Calculated properties

HSE06 on r²SCAN geometries gives an O atom (bonded to 3 In and 1 Zn; 3.67 Å from the defect) at interstitial H (charge -1; as H on metal; nearest metals Zn at 1.7 Å, In at 1.8 Å, Zn at 2.9 Å, Ga at 3.2 Å and In at 3.4 Å) in amorphous InGaZnO₄ quenched at 270 K/ps (remark: such values missed their lab check; a learned potential made the glass; usually not the lowest form at this charge; includes a lasting rearrangement of the glass) a quadrupole coupling C_Q of ¹⁷O of -1.93 MHz.